Crystal, Space group, Method, Result
tetragonal In5MgNi4Sn2, "P-42m, tetragonal", PET-OMat-S (machine-learned potential), G_VRH 31.94 GPa; Hill Young's modulus EH 83.89 GPa; highest zone-center phonon frequency of the computed cell 220.0 cm⁻¹; excess enthalpy over a mechanical mixture of P-43m Ni4Mg3In5 and P-43m Ni4In5Sn3 -2.761 meV per atom; νH 0.313; longitudinal wave speed cL in a polycrystal 3.985 km/s
orthorhombic CTiW, "Pmn21, orthorhombic", PET-OMAD-S (machine-learned potential), G_VRH 117.5 GPa; Hill Young's modulus EH 303.0 GPa; νH 0.290; longitudinal wave speed cL in a polycrystal 6.015 km/s; transverse sound velocity vt of the polycrystalline aggregate 3.273 km/s; elastic-constant Debye temperature TD 470.9 K
TaRh2Zn, P4/mmm, PET-MAD-S 1.6 (machine-learned potential), G_VRH 58.16 GPa; Hill Young's modulus EH 158.6 GPa; elastic stiffness c11 243.8 GPa; elastic stiffness c12 142.9 GPa; elastic stiffness c13 185.4 GPa; elastic stiffness c33 242.9 GPa
orthorhombic Ge2Si2Sn, "Imm2, orthorhombic", PET-MAD-S 1.6 (machine-learned potential), G_VRH 37.98 GPa; Hill Young's modulus EH 95.71 GPa; νH 0.260; estimated Vickers hardness (empirical correlation) 5.735 GPa; longitudinal wave speed cL in a polycrystal 5.140 km/s; transverse sound velocity vt of the polycrystalline aggregate 2.927 km/s
triclinic Hf3Se8Ti, "P1, triclinic", PBEsol, G_VRH 31.29 GPa; Hill Young's modulus EH 78.49 GPa; highest zone-center phonon frequency of the computed cell 251.8 cm⁻¹; excess enthalpy over a mechanical mixture of P21/c HfSe2 and P21/c TiSe2 9.052 meV per atom; νH 0.254; longitudinal wave speed cL in a polycrystal 3.505 km/s
AgCd2InS4, I-42m, PET-MAD-S 1.6 (machine-learned potential), G_VRH 13.01 GPa; Hill Young's modulus EH 36.28 GPa; elastic stiffness c11 66.82 GPa; elastic stiffness c12 52.90 GPa; elastic stiffness c13 52.56 GPa; elastic stiffness c33 64.77 GPa
trigonal Al3CuNiRu, "P3m1, trigonal", PET-OMat-S (machine-learned potential), G_VRH 31.46 GPa; Hill Young's modulus EH 88.40 GPa; elastic stiffness c11 269.4 GPa; elastic stiffness c12 113.0 GPa; elastic stiffness c13 86.15 GPa; elastic stiffness c33 285.7 GPa
orthorhombic AsNb3Sb3Ta, "Pmm2, orthorhombic", PET-OMat-S (machine-learned potential), G_VRH 65.48 GPa; Hill Young's modulus EH 169.3 GPa; νH 0.293; longitudinal wave speed cL in a polycrystal 4.974 km/s; transverse sound velocity vt of the polycrystalline aggregate 2.692 km/s; elastic-constant Debye temperature TD 325.9 K